First-principles data

Formula; Space group; Functional; Gold electric field gradient (Vzz) [×10²¹ V/m²]; Quadrupole asymmetry parameter for gold; Au quadrupolar coupling constant CQ (absolute value) [MHz]; Maximum gold nuclear quadrupole resonance (NQR) frequency [MHz]
Y3Mg3Au2Zn; No. 189; r2SCAN; 18.4; 0.00; 244; 122